compound, space group, theory, electron effective mass m* [mₑ]
CaZnPH, "R-3m, #166", LDA, 0.42